Relaxed structures from a DFT study of Si on Hf's site near the interface of amorphous HfO2 on amorphous InGa3Zn2O8

They can include metastable forms and reference structures, such as a clean host or a free molecule. Learned potentials proposed many of the starting structures, and made any amorphous part.

A periodic cell (Ga30Hf39In10O160SiZn20, charge -1, net moment 1 μB), relaxed in HSE06:
260
Lattice="11 0 0 0 11 0 0 0 25.96" pbc="T T T"
Ga 0.824 4.858 0.14
O 0.703 1.379 0.39
O 4.484 6.199 0.442
Ga 1.739 9.376 0.575
O 4.288 0.116 0.659
O 10.239 5.847 0.904
O 0.37 8.145 0.89
O 3.401 8.622 0.863
Zn 4.792 1.996 1.006
In 9.78 2.452 1.135
O 7.611 9.921 1.171
Zn 7.27 0.815 1.634
O 1.829 5.534 1.575
O 7.086 5.747 1.747
Zn 6.909 7.906 1.699
In 9.692 9.758 1.793
Ga 4.455 9.802 2.031
O 1.023 10.407 1.962
Ga 1.437 1.304 2.155
O 3.165 2.093 2.192
O 6.291 2.519 2.22
Ga 0.546 6.781 2.25
In 3.52 6.846 2.21
O 8.844 7.759 2.296
O 0.588 3.04 2.382
O 9.304 0.827 2.456
Ga 8.866 5.662 2.501
O 8.964 3.758 2.595
Zn 2.583 3.896 2.683
Zn 5.943 4.405 2.685
O 5.19 8.102 2.842
O 5.767 0.012 2.952
O 1.789 7.855 3.07
O 4.182 5.009 3.278
O 10.592 5.841 3.504
O 3.347 10.211 3.463
Zn 4.095 1.038 3.675
Zn 7.763 2.7 3.705
Ga 1.555 9.645 3.691
Ga 0.084 4.085 3.857
O 10.221 9.602 3.919
O 1.163 0.774 4.077
O 8.208 6.047 4.291
In 10.092 0.721 4.494
O 1.847 4.318 4.526
In 8.96 7.977 4.479
Ga 6.709 10.65 4.455
Ga 5.348 7.887 4.697
O 7.028 8.891 4.713
O 6.486 3.719 4.798
O 8.006 0.993 4.926
O 3.462 6.953 4.913
O 10.193 2.966 5.019
Ga 3.4 5.12 5.113
O 3.699 1.989 5.243
Ga 7.2 5.226 5.529
O 1.564 9.286 5.543
O 5.895 6.474 5.705
O 5.863 0.256 5.972
In 1.916 1.286 5.996
Zn 5.076 2.971 6.097
Ga 2.731 8.056 6.154
O 9.687 7.91 6.437
O 4.54 8.722 6.36
O 10.785 0.321 6.545
Zn 10.981 9.317 6.674
Ga 7.437 1.09 6.777
Ga 10.429 3.4 6.789
O 4.053 4.562 6.783
Ga 4.724 10.406 7.11
O 7.926 5.173 7.233
O 1.044 2.661 7.298
O 10.517 5.15 7.285
O 3.003 0.024 7.374
Zn 5.639 7.267 7.401
O 6.326 2.383 7.5
O 9.085 2.324 7.583
Ga 9.109 6.609 7.598
O 2.002 7.464 7.729
O 8.299 10.76 7.79
Ga 9.915 0.64 8.204
O 7.383 7.643 8.243
Zn 0.904 5.903 8.274
O 5.771 10.436 8.606
In 7.691 3.623 8.674
Ga 4.205 4.688 8.726
O 0.379 9.831 8.666
O 4.524 6.67 8.878
Ga 7.431 9.42 8.852
Ga 2.179 10.361 8.891
Zn 1.756 2.673 9.014
Zn 5.447 1.582 9.148
O 3.76 2.899 9.133
O 10.18 6.901 9.211
Ga 2.833 7.409 9.45
O 6.003 4.648 9.548
O 2.348 5.482 9.598
O 3.436 9.201 9.585
O 1.935 0.795 9.977
O 9.883 1.007 10.047
Ga 10.708 8.692 10.007
O 7.153 2.072 10.076
O 8.933 9.332 10.134
In 6.311 6.652 10.177
O 8.855 4.166 10.464
O 6.404 8.847 10.478
O 1.322 7.842 10.614
Ga 9.542 5.88 10.682
Ga 4.85 9.915 10.667
O 4.82 0.735 10.759
O 1.117 3.164 10.77
Ga 8.276 0.948 11.004
Zn 0.462 0.459 11.139
In 3.302 2.016 11.194
O 8.13 6.867 11.182
Ga 1.835 4.831 11.392
Zn 7.227 3.489 11.563
O 3.521 4.034 11.704
O 10.961 5.337 11.709
Ga 7.932 8.819 11.673
O 5.094 6.67 11.878
O 0.087 9.614 11.868
In 10.271 3.15 12.032
O 7.662 10.703 12.209
O 4.509 9.394 12.384
O 8.352 2.106 12.502
Ga 4.729 5.056 12.536
Ga 1.127 8.05 12.502
O 0.012 1.312 12.849
O 2.099 6.338 12.833
O 2.84 0.983 12.941
O 6.216 4.102 13.004
Zn 5.678 8.073 13.177
O 1.293 3.748 13.361
O 10.593 7.419 13.439
O 7.583 8.27 13.367
Zn 10.398 10.428 13.476
Zn 3.439 10.237 13.628
O 9.719 4.188 13.835
Hf 0.249 5.527 13.883
Hf 7.422 0.803 14.086
Hf 1.594 1.981 14.107
O 2.112 8.622 14.072
O 4.295 5.241 14.386
Zn 8.924 7.508 14.513
O 5.745 2.019 14.741
Hf 3.179 6.925 14.711
O 8.924 10.68 14.726
O 4.927 7.93 14.971
Hf 5.716 4.006 15.074
O 0.51 10.738 15.09
O 8.498 2.126 15.344
O 6.129 10.608 15.281
O 1.664 5.686 15.375
O 3.066 2.458 15.525
O 3.29 10.588 15.536
O 7.316 5.031 15.634
O 10.086 5.928 15.642
O 0.456 2.142 15.787
Hf 9.132 4.082 15.826
Hf 9.956 0.828 16.108
Hf 4.616 0.965 16.127
O 7.979 7.888 16.151
Hf 1.587 9.437 16.173
Hf 6.174 8.837 16.423
O 2.731 7.666 16.613
O 0.014 8.084 16.741
O 5.412 3.934 17.075
O 10.96 4.082 17.073
Hf 0.683 6.169 17.092
Hf 1.842 2.958 17.18
O 10.097 10.363 17.507
O 5.954 1.191 17.627
O 5.509 7.156 17.57
O 8.454 4.25 17.755
Hf 6.852 5.578 17.842
Hf 9.143 8.466 17.753
O 3.507 1.844 17.913
O 9.556 1.819 17.889
O 4.943 9.682 17.902
O 7.488 9.655 17.905
O 2.164 10.065 17.921
O 2.172 4.802 18.02
Hf 3.705 8.038 18.451
O 1.07 1.743 18.595
O 8.258 6.815 18.694
Hf 5.277 2.798 18.839
Hf 10.068 3.629 18.928
O 10.768 5.737 18.936
O 1.681 7.492 19.01
Hf 10.108 0.404 19.249
Hf 6.419 10.906 19.206
Hf 2.703 0.46 19.339
O 6.115 4.7 19.474
O 3.831 6.359 19.649
O 10.154 8.412 19.555
O 6.922 2.062 19.819
Hf 1.79 5.607 19.944
O 4.643 0.888 20.008
O 3.314 9.365 20.107
O 8.381 10.79 20.088
O 0.804 10.765 20.194
O 0.762 3.868 20.33
O 8.896 4.506 20.338
O 9.898 2.052 20.458
O 4.218 3.384 20.496
Hf 9.487 6.496 20.468
Hf 0.982 8.754 20.525
O 6.15 9.732 20.891
O 2.401 1.545 21.171
Hf 4.73 5.286 21.203
Hf 7.566 3.262 21.291
O 0.43 6.794 21.289
O 8.083 7.682 21.312
Hf 0.594 2.244 21.522
O 2.665 5.609 21.778
Hf 8.113 9.628 21.768
O 5.312 7.161 21.901
Hf 4.426 9.005 21.89
O 10.282 9.475 21.925
O 6.628 4.901 22.027
Hf 4.22 1.954 22.085
O 2.299 8.472 22.168
O 6.218 2.15 22.54
O 9.141 5.775 22.563
O 4.289 10.884 22.619
O 8.69 2.782 22.919
Hf 7.222 6.703 22.939
O 4.228 3.978 22.95
O 0.513 3.446 23.1
Hf 1.666 6.817 23.115
O 0.416 0.937 23.251
O 7.022 8.746 23.342
O 8.639 10.686 23.479
Hf 10.648 10.146 23.746
Hf 9.694 4.312 23.802
O 0.318 8.212 23.985
O 3.202 1.635 24.057
O 4.353 8.757 24.121
O 5.701 6.2 24.378
O 3.206 6.577 24.392
Hf 7.077 2.294 24.456
O 0.294 5.806 24.488
Hf 3.905 10.731 24.645
O 6.124 0.329 24.742
Hf 1.318 2.167 24.662
Hf 4.126 4.626 24.787
O 8.305 6.898 24.816
O 7.959 4.139 24.881
O 1.883 10.277 24.943
Hf 7.399 9.823 25.051
Si 4.706 7.417 25.171
O 5.418 3.169 25.447
O 2.331 3.893 25.389
Hf 10.137 7.365 25.389
O 10.657 3.49 25.5
O 9.569 9.443 25.48
Zn 7.098 5.591 25.814
O 8.231 1.528 25.919
O 5.985 8.314 25.907

A periodic cell (Ga60Hf79In20O320SiZn40), relaxed in HSE06:
520
Lattice="11 11 0 -11 11 0 0 0 25.96" pbc="T T T"
O -4.766 8.433 0.03
O 8.216 12.455 0.003
Ga 0.852 15.842 0.133
Ga 0.839 4.869 0.156
O 0.676 1.377 0.398
O 4.474 6.198 0.432
O 0.661 12.353 0.415
Ga -9.235 9.377 0.565
Ga 1.746 9.4 0.582
O -6.722 11.023 0.676
O 4.306 11.09 0.663
O 4.49 16.765 0.745
O -0.723 5.868 0.931
O 0.378 8.174 0.909
O -7.594 8.474 0.9
O 3.382 8.636 0.919
O -0.764 16.85 0.907
O 0.401 19.142 0.869
Zn -6.196 12.936 1.014
Zn 4.753 12.959 0.98
In -1.231 2.44 1.13
In -1.222 13.458 1.127
O 7.608 9.859 1.188
O -3.26 10.005 1.258
O 1.843 5.54 1.606
Zn 7.265 11.779 1.631
O 1.796 16.52 1.617
O -3.827 5.847 1.702
Zn 6.92 7.909 1.698
Zn -3.684 11.856 1.681
O -3.908 16.763 1.738
Zn -3.955 7.961 1.773
In 9.705 9.755 1.781
In -1.224 9.785 1.852
Ga 4.463 9.808 2.044
O -9.949 10.397 1.952
O 1.026 10.406 2.004
Ga -6.526 9.773 2.086
Ga -9.567 12.299 2.146
Zn 5.665 15.609 2.082
In 3.52 6.856 2.204
Ga 1.411 12.307 2.173
O -7.826 13.064 2.196
O 3.142 13.064 2.2
O -4.705 13.497 2.234
O 6.16 13.681 2.159
Ga 0.496 17.773 2.234
Ga 0.54 6.787 2.268
O -2.113 18.753 2.316
O 0.596 3.033 2.396
O -2.055 7.778 2.37
O 9.304 11.799 2.444
O 0.58 14.036 2.411
In 3.444 17.769 2.446
Ga -2.108 5.637 2.535
O -1.651 11.878 2.503
Ga -2.138 16.656 2.505
O -2.076 3.743 2.564
O -2.064 14.756 2.583
Zn -5.038 15.397 2.636
Zn 2.617 3.889 2.666
Zn 2.571 14.867 2.712
O 5.201 8.117 2.847
O -5.806 8.066 2.861
O 5.811 11.081 2.945
O -5.245 10.992 2.984
O 1.775 7.857 3.111
O 1.715 18.843 3.114
O 4.219 5.007 3.269
O 4.175 15.927 3.381
O -0.392 5.809 3.53
O -7.677 10.161 3.477
O 3.391 10.227 3.5
O -0.428 16.827 3.52
Zn 7.515 13.905 3.571
Ga -9.507 9.646 3.709
Ga 1.599 9.652 3.721
Zn -6.941 11.995 3.695
Zn 4.105 12.076 3.686
Zn -3.218 13.708 3.737
Ga 0.155 4.077 3.883
Ga 0.084 15.088 3.876
O -0.74 20.608 3.923
O -0.784 9.633 3.998
O -9.848 11.755 4.081
O 1.176 11.773 4.114
O -2.794 6.029 4.317
O -2.813 17.054 4.291
O 1.909 4.305 4.526
In -2 7.957 4.515
Ga -4.276 10.635 4.465
Ga 6.727 10.658 4.459
In -0.897 11.74 4.528
In 10.068 11.766 4.473
In -2.02 18.976 4.473
O 1.825 15.296 4.577
Ga -5.599 7.864 4.714
Ga 5.368 7.89 4.696
O -3.944 8.874 4.711
O 7.039 8.895 4.708
O -4.505 14.697 4.829
O 3.482 6.957 4.902
O 8.027 11.942 4.948
O -2.993 11.98 4.946
O 3.451 17.904 4.898
O -0.733 2.953 5.03
O -0.831 13.97 5.031
Ga 3.452 5.127 5.1
O 6.627 14.556 5.107
Ga 3.402 16.056 5.167
O -7.311 12.935 5.273
O 3.694 13.016 5.263
Ga -3.804 16.221 5.532
Ga -3.782 5.189 5.564
O 1.593 9.295 5.568
O 1.573 20.287 5.565
O -5.106 6.433 5.715
O 5.893 6.47 5.709
O -5.133 11.224 5.979
O 5.844 11.268 5.959
In -9.107 12.247 6.006
In 1.93 12.288 6.014
Zn -5.935 13.943 6.097
Ga 2.733 19.034 6.131
Ga 2.749 8.044 6.155
Zn 5.075 13.936 6.176
O -6.452 8.689 6.345
O 4.553 8.718 6.362
O -1.305 18.899 6.431
O -0.218 0.314 6.546
O -1.287 7.898 6.465
O -0.206 11.322 6.571
Zn 0.001 9.316 6.679
Zn -0.018 20.313 6.676
Ga -0.561 3.393 6.797
O 4.075 4.554 6.774
Ga -3.578 12.067 6.787
Ga 7.436 12.11 6.752
Ga -0.57 14.397 6.798
O 4.047 15.544 6.837
Ga -6.278 10.373 7.109
Ga 4.733 10.405 7.106
O -3.061 16.165 7.23
O 1.042 2.628 7.312
O -0.469 5.137 7.292
O -3.066 5.189 7.289
O 1.039 13.649 7.311
O -0.476 16.14 7.297
Zn -5.357 7.223 7.412
Zn 5.646 7.268 7.404
O -7.993 10.996 7.374
O 3.014 11.025 7.383
O -4.675 13.367 7.499
O -1.922 2.329 7.572
Ga -1.887 6.609 7.627
O -1.914 13.32 7.585
O 6.314 13.325 7.581
Ga -1.889 17.606 7.598
O 2.017 7.443 7.72
O 2.028 18.433 7.714
O -2.699 10.751 7.789
O 8.285 10.765 7.784
O -3.615 7.646 8.231
O 7.396 7.637 8.229
Ga -1.092 11.64 8.205
Ga 9.895 11.645 8.184
Zn 0.911 5.895 8.279
Zn 0.911 16.898 8.279
O -5.226 10.422 8.596
O 5.769 10.4 8.604
In -3.32 3.608 8.687
Ga 4.214 4.684 8.718
O 0.397 9.809 8.665
In -3.309 14.613 8.668
O 0.398 20.8 8.657
Ga 7.437 9.414 8.844
Ga 4.194 15.674 8.771
O -6.468 6.664 8.894
O 4.531 6.664 8.872
Ga -3.569 9.41 8.853
Ga -8.814 10.34 8.892
Ga 2.188 10.351 8.895
Zn 1.779 2.663 9.012
Zn 1.761 13.664 9.023
O -7.226 13.896 9.12
O -0.811 6.892 9.218
Zn 5.467 12.543 9.188
Zn -5.554 12.584 9.151
O 3.755 13.882 9.155
O -0.815 17.893 9.203
Ga 2.838 7.395 9.446
Ga 2.84 18.397 9.445
O -4.989 15.647 9.521
O 2.361 5.47 9.588
O -7.553 9.186 9.579
O 3.44 9.185 9.577
O 5.998 15.643 9.556
O 2.358 16.466 9.597
Ga -0.283 8.688 10.014
O -9.056 11.782 9.962
O 1.935 11.786 9.97
O -1.109 11.99 10.035
O 9.895 11.989 10.019
Ga -0.286 19.684 10.005
O -2.061 9.32 10.122
O 8.938 9.319 10.118
O -3.84 13.063 10.068
O 7.168 13.065 10.105
In -4.689 6.643 10.19
In 6.314 6.642 10.176
O -2.146 15.164 10.435
O -2.141 4.16 10.452
O -4.587 8.841 10.472
O 6.413 8.831 10.469
O 1.33 7.826 10.606
O 1.329 18.825 10.6
Ga -1.454 5.867 10.688
Ga -6.143 9.907 10.666
Ga 4.854 9.888 10.665
O -6.188 11.726 10.743
Ga -1.453 16.868 10.677
O 1.136 3.151 10.758
O 4.811 11.707 10.768
O 1.115 14.155 10.767
Ga -2.71 11.949 11.002
Ga 8.306 11.942 11.008
Zn -10.529 11.441 11.119
Zn 0.471 11.447 11.138
O -2.865 6.86 11.168
In -7.703 13.003 11.202
In 3.303 13.003 11.203
O -2.864 17.857 11.164
Ga 1.846 4.818 11.392
Ga 1.837 15.816 11.404
Zn -3.749 14.487 11.562
Zn 7.257 14.479 11.585
O 3.532 4.019 11.693
O -0.028 5.318 11.693
Ga -3.058 8.817 11.669
Ga 7.94 8.812 11.665
O 3.526 15.023 11.7
O -0.039 16.323 11.7
O 0.085 20.595 11.845
O -5.907 6.666 11.88
O 5.093 6.658 11.863
O 0.086 9.598 11.852
In -0.703 3.144 12.043
In -0.711 14.145 12.051
O -3.324 10.7 12.198
O 7.682 10.691 12.195
O -6.468 9.388 12.38
O 4.512 9.368 12.377
Ga 4.73 5.047 12.533
Ga 1.134 8.03 12.495
O -2.627 13.109 12.487
O 8.384 13.096 12.501
Ga 4.729 16.049 12.537
Ga 1.132 19.032 12.492
O 0.009 1.286 12.812
O 2.107 6.313 12.818
O 0.004 12.29 12.832
O 2.1 17.318 12.82
O -8.166 11.955 12.928
O 2.826 11.957 12.928
O -4.772 15.105 12.985
O 6.218 15.098 12.993
Zn -5.305 8.065 13.183
Zn 5.688 8.054 13.176
O 1.274 3.711 13.347
O -0.406 7.399 13.41
O -3.398 8.258 13.358
O 7.592 8.251 13.354
O 1.278 14.719 13.354
O -0.406 18.406 13.421
Zn -0.6 10.412 13.472
Zn 10.402 10.416 13.463
Zn -7.546 10.22 13.626
Zn 3.449 10.22 13.621
O -1.293 4.196 13.817
O -1.287 15.192 13.83
Hf 0.254 5.513 13.876
Hf 0.253 16.518 13.883
Hf 1.578 1.934 14.108
O 2.111 8.606 14.055
Hf -3.577 11.794 14.092
Hf 7.423 11.794 14.085
Hf 1.583 12.944 14.114
O 2.114 19.613 14.05
O 4.304 5.233 14.378
O 4.299 16.238 14.381
Zn -2.075 7.474 14.52
Zn -2.074 18.484 14.513
Hf 3.183 6.917 14.709
O -2.068 10.675 14.724
O 8.937 10.675 14.716
O -5.257 13.019 14.726
O 5.741 13.011 14.728
Hf 3.186 17.925 14.709
O -6.07 7.934 14.965
O 4.93 7.922 14.962
O -10.455 10.783 15.058
O 0.532 10.764 15.071
Hf -5.26 15.008 15.06
Hf 5.724 15.001 15.066
O -4.863 10.609 15.274
O 6.137 10.601 15.266
O -2.509 13.12 15.341
O 8.484 13.121 15.333
O 1.664 5.675 15.367
O 1.669 16.683 15.369
O -7.693 10.573 15.528
O 3.296 10.572 15.522
O -7.958 13.433 15.508
O 3.053 13.435 15.514
O -3.679 5.033 15.61
O -0.918 5.932 15.622
O -3.665 16.034 15.624
O -0.907 16.925 15.635
O 0.418 2.179 15.765
Hf -1.867 4.078 15.815
O 0.432 13.161 15.78
Hf -1.853 15.073 15.83
O -3.031 7.887 16.15
Hf -1.046 11.829 16.111
Hf 9.952 11.838 16.099
Hf -6.39 11.973 16.118
Hf 4.616 11.956 16.121
O -3.019 18.882 16.145
Hf -9.418 9.448 16.163
Hf 1.584 9.439 16.165
Hf -4.827 8.843 16.429
Hf 6.178 8.835 16.417
O 2.725 7.667 16.6
O 2.727 18.676 16.601
O 0.007 8.089 16.722
O 0.015 19.09 16.719
O -5.585 14.933 17.05
O -0.044 4.101 17.065
Hf 0.68 6.177 17.085
O 5.412 14.939 17.057
O -0.031 15.089 17.075
Hf 0.689 17.178 17.087
Hf 1.831 2.971 17.16
Hf 1.844 13.962 17.172
O -0.891 10.364 17.504
O 10.116 10.368 17.488
O -5.504 7.165 17.556
O 5.51 7.163 17.56
O -5.05 12.189 17.619
O 5.96 12.198 17.613
O -2.553 4.261 17.733
Hf -1.861 8.472 17.747
Hf -1.853 19.473 17.741
Hf -4.152 5.592 17.826
O -2.54 15.25 17.75
Hf -4.14 16.588 17.825
O -1.459 1.827 17.872
O -6.054 9.686 17.92
O -3.51 9.669 17.903
O 4.946 9.695 17.882
O 7.496 9.664 17.889
O -8.839 10.081 17.901
O 2.165 10.065 17.908
O -1.451 12.815 17.892
O 3.511 12.844 17.9
O -7.499 12.86 17.895
O 2.168 4.809 18.012
O 2.186 15.808 18.014
Hf -7.302 8.052 18.444
Hf 3.703 8.05 18.439
O 1.057 1.751 18.565
O 1.074 12.752 18.584
O -2.754 6.827 18.69
O -2.738 17.819 18.682
Hf -5.723 13.807 18.816
Hf 5.282 13.811 18.824
Hf -0.941 3.64 18.914
O -0.239 5.749 18.927
Hf -0.925 14.625 18.926
O -0.228 16.737 18.926
O 1.674 7.498 18.997
O 1.676 18.493 18.995
Hf -4.592 10.91 19.212
Hf 6.423 10.917 19.192
Hf 10.103 11.416 19.232
Hf -0.913 11.396 19.258
Hf -8.315 11.48 19.324
Hf 2.702 11.464 19.326
O -0.858 8.419 19.55
O -4.885 15.71 19.451
O 6.094 15.727 19.45
O -0.846 19.411 19.543
O 3.83 6.381 19.638
O 3.843 17.405 19.667
O -4.086 13.065 19.814
O 6.926 13.077 19.805
Hf 1.783 5.61 19.932
Hf 1.793 16.605 19.927
O -6.369 11.912 19.989
O 4.647 11.896 19.998
O -7.726 9.394 20.098
O 3.318 9.375 20.09
O -2.635 10.785 20.106
O 8.382 10.795 20.079
O -10.207 10.77 20.178
O 0.795 10.764 20.185
O 0.744 3.879 20.328
O -2.126 4.514 20.3
O 0.764 14.869 20.326
O -2.098 15.506 20.335
O -1.112 2.062 20.443
Hf -1.531 6.499 20.462
Hf 0.974 8.751 20.512
O -1.098 13.05 20.459
O -6.8 14.414 20.456
O 4.217 14.395 20.473
Hf -1.517 17.493 20.451
Hf 0.978 19.76 20.514
O -4.863 9.733 20.918
O 6.152 9.731 20.87
O -8.627 12.581 21.144
Hf 4.736 5.306 21.18
O 2.407 12.536 21.159
Hf 4.731 16.294 21.195
O 0.423 6.798 21.283
O -2.948 7.675 21.33
Hf -3.431 14.262 21.283
Hf 7.583 14.261 21.287
O 0.419 17.779 21.276
O -2.911 18.683 21.305
Hf 0.569 2.265 21.527
Hf 0.605 13.243 21.517
O 2.666 5.611 21.759
Hf -2.905 9.621 21.794
Hf 8.105 9.63 21.755
O 2.662 16.587 21.757
O 5.317 7.164 21.895
Hf -6.618 9.046 21.881
Hf 4.426 9.005 21.869
O -0.738 9.453 21.926
O -0.719 20.474 21.921
O -4.377 4.901 22.006
O -5.725 7.169 22.012
Hf -6.794 13.004 22.03
O -4.364 15.91 22.003
O 2.304 8.471 22.148
Hf 4.234 12.944 22.051
O 2.285 19.435 22.151
O -1.873 5.737 22.513
O -6.74 10.966 22.547
O 6.239 13.121 22.521
O -4.793 13.178 22.537
O 4.297 10.875 22.609
O -1.859 16.772 22.579
O -2.282 2.781 22.902
O -2.319 13.782 22.919
O 4.222 14.926 22.915
O -6.763 15.004 22.931
Hf -3.773 17.702 22.926
Hf -3.785 6.684 22.958
O 0.501 3.46 23.115
Hf 1.677 6.815 23.097
O 0.525 14.425 23.113
Hf 1.626 17.771 23.078
O 0.426 11.921 23.233
O 0.413 0.94 23.258
O 7.009 8.743 23.32
O -3.894 8.735 23.449
O -2.347 10.736 23.468
O 8.635 10.681 23.482
Hf -0.352 10.143 23.727
Hf -0.356 21.145 23.737
Hf -1.312 4.335 23.814
Hf -1.295 15.294 23.799
O 0.357 8.223 23.99
O -6.744 8.93 24.026
O -7.824 12.711 24.028
O 0.333 19.211 23.984
O 4.341 8.742 24.12
O 3.207 12.622 24.055
O 5.714 6.181 24.371
O 3.221 6.556 24.372
Hf 7.113 13.204 24.429
Hf -3.928 13.313 24.443
O 3.084 17.358 24.416
O 0.319 5.811 24.493
O -5.23 5.981 24.479
O 0.274 16.788 24.489
Hf 3.933 10.724 24.631
Hf -7.076 10.864 24.586
Hf 1.286 2.189 24.669
O 6.135 11.266 24.733
O -4.904 11.379 24.744
Hf 1.318 13.118 24.676
Hf 4.123 4.611 24.779
O -2.589 6.745 24.763
Hf 4.14 15.49 24.775
O -2.705 17.954 24.823
O -2.989 4.009 24.931
O -3.028 15.14 24.9
O -9.076 10.309 24.97
O 1.897 10.315 24.966
Si 4.715 7.392 25.144
Hf 7.409 9.764 25.052
Hf -3.52 9.942 25.104
O 2.334 3.893 25.416
Hf -0.823 7.372 25.385
Hf -6.395 7.465 25.368
O 5.438 14.032 25.388
O 2.326 14.808 25.442
Hf -0.852 18.361 25.381
O -0.333 3.504 25.52
O -1.42 9.429 25.459
O -5.591 14.154 25.467
O -0.34 14.483 25.506
O -1.416 20.446 25.487
Zn -3.77 5.513 25.796
Zn -3.886 16.614 25.8
O 5.977 8.293 25.897
O -2.767 12.484 25.895
